Crystal & Space group & Case & Method & Remark & Result \\
\hline
bulk LiF & Fm-3m & etch reaction LiF(s) + H2(g) → LiH(g) + HF(g) & HSE06-D3(BJ)//r²SCAN+rVV10 & only r2SCAN+rVV10 has a lab check's verdict & total reaction energy per atom removed 5.14 eV \\
the gas-phase reaction GeI4 → GeI3 + I & - & - & CCSD(T)//PBE0-D3(BJ) & - & bond-breaking enthalpy at 298 K 223.7 kJ mol⁻¹ \\
vacuum-separated Hf₀.₅Zr₀.₅O₂ (-111) slab containing 4 cation layers and constructed from the monoclinic structure (space group P21/c) & - & Hf and Zr in alternate planes, bare & one-shot HSE06 on r²SCAN+rVV10 orbitals and geometries & not checked against measurements; the k-mesh can miss a band edge & EA (bulk band edge, mean of both faces) 2.50 eV \\
the gas-phase reaction SeMe(hmds) → SeMe + hmds & - & hmds: bis(trimethylsilyl)amido & PBE0-D3(BJ) & not checked against measurements & bond-breaking enthalpy at 298 K 254.0 kJ mol⁻¹; reaction entropy at a temperature of 298 K and a pressure of 1 bar 198 J/(mol K) \\
K + Kr system (two neutral atoms in free space) & - & lowest electronic state found, relative to the separate atoms & scalar-relativistic LDA & not checked against measurements & two-body interaction energy at 1.2 Å separation 66.12 eV; two-body interaction energy at 1.3 Å separation 47.70 eV; two-body interaction energy at 1.4 Å separation 34.96 eV; two-body interaction energy at 1.5 Å separation 25.44 eV; two-body interaction energy at 1.6 Å separation 18.48 eV; two-body interaction energy at 1.8 Å separation 9.597 eV \\
bare NiSi(010), in the setting Pnma, whose b is the shortest axis & - & intact adsorbed HCOOH, coverage 0.89 per nm² & r²SCAN on r²SCAN+rVV10 geometries & the thin slab distorts; the surface is metastable, as it has a lower form & Φ_(surface+adsorbate) 4.54 eV \\
amorphous SiO₂ with 4.1 OH/nm² & - & band of the umbrella of SiH3 bonded to O (one mode per cell) at the reacting site after the step O-H* + SiH3(NiPr2) → O-SiH3* + HNiPr2, 1.5 nm² cell & r²SCAN+rVV10 & one small patch, and a learned potential made the glass; the product may have lower forms & participation of the named motion in the band 54 % \\
reaction 3 Mo(PF3)6(g) + 2 SiH2I2(g) → Mo3Si(s) + SiI4(g) + 18 PF3(g) + 2 H2(g) & - & - & rev-vdW-DF2 & this method missed its lab check, putting depositions too far uphill & reaction energy from total electronic energies 7.73 eV; Gibbs reaction energy at 200 °C, all gases at 1 bar each -5.80 eV; Gibbs reaction energy at 300 °C, all gases at 1 bar each -8.34 eV; Gibbs reaction energy at 400 °C, all gases at 1 bar each -10.83 eV \\
Si vacancy near the SiO₂/Si(001) interface (model 3) & - & 2.0 Å into the Si from interface 2, at a site bonded to 4 Si & HSE06 hybrid DFT & one site in one model; the defect moves or rebonds away from this site; includes a wider rearrangement of the stack; not converged with the cell's size; this method missed its lab check & effective correlation energy U for defect charge q = 0 2.96 eV; effective correlation energy U for defect charge q = -1 -0.07 eV \\
gas-phase dissociative ionization e⁻ + GaF3(SMe2) → GaF3⁺ + Me2S + 2 e⁻ & - & - & PBE0-D3(BJ)//ωB97X-D3(BJ) & not checked against measurements & thermochemical onset at 0 K 15.02 eV \\
a-Si₃N₄ surface bearing 4.3 NH₂ groups and 4.3 NH groups per nm² & - & reaction [C5H7O2]* + Mo(cht)(CO)3 → [C5H7O2]Mo(cht)(CO)2* + CO (Mo(cht)(CO)3 = tricarbonyl(cycloheptatriene)molybdenum) at a full inhibitor layer of acetylacetone (enol) (bound by Hacac + NH2* → C5H7O2* + NH3; 3.4 per nm²), less one molecule per cell,, 1.16 nm² cell, gas at 10 Pa & transition-state theory on optB88-vdW//r²SCAN+rVV10 & not checked against measurements; an unconfirmed saddle; its edge-sharing tetrahedra may be unusually reactive; one patch of a glass that a learned potential made; the slab has a lower form; with estimated vibrations & lg(r_net / s⁻¹) per site, competing pathways excluded, T = 150 °C -7.8; lg(r_net / s⁻¹) per site, competing pathways excluded, T = 250 °C -6.5; lg(r_net / s⁻¹) per site, competing pathways excluded, T = 350 °C -5.5 \\
GaSb & F-43m, No. 216 & Si_Ga at the (110) APB, charge +1, relative to its site in the bulk & PBEsol on rescaled r²SCAN geometries (VASP) & not checked against measurements & site energy ΔE with a coordination shell of 1 Ga and 3 Sb, 1.0 Å from the central plane of the planar defect -0.173 eV; segregation energy at a site with 4 antimony neighbours, 3.3 Å from the fault centre 0.017 eV \\
perovskite SrTiO₃ with 1 substitutional Sr_Ti and 1 V_O in 8 formula units & - & lowest arrangement found, stress-free, space group P1, pseudocubic axes a ≤ b ≤ c & PBEsol on r²SCAN+rVV10 geometries & not checked against measurements & mean Sr Born charge Z* parallel to a 2.58 e; average Sr Born charge Z* parallel to b 2.58 e; mean Z*cc(Sr) 2.65 e; mean Ti Born charge Z* parallel to a 5.92 e; average Ti Born charge Z* parallel to b 5.94 e; mean Z*cc(Ti) 5.61 e \\
loss of one H atom from adsorbed CH₃CH(CH₂)CH₃ to the surface, forming CH₃C(CH₂)CH₃* and H*, on Al-terminated Al₃Ti(110) & - & - & RPBE//rev-vdW-DF2 & - & forward barrier Ea,fwd, referenced to the adsorbed reactant 1.07 eV \\
gaseous B(OiPr)3⁺ & - & doublet, rearranged, cation of: triisopropoxyborane & ωB97X-D3(BJ) & - & Hirshfeld charge q(B) 0.34 e; Hirshfeld ρs(B) 0.02 \\
gaseous InCl(NEtMe) & - & name: chloro(ethylmethylamido)indium & ωB97M-V//ωB97X-D3(BJ) & - & In(5s) character of the hole left by vertical ionisation 45 %; Cl(3p) character of the hole left by vertical ionisation 26 %; In(5p) character of the hole left by vertical ionisation 13 %; N(2p) character of the hole left by vertical ionisation 8 %; RMS radius of the orbital vacated by vertical ionization 2.2 Å \\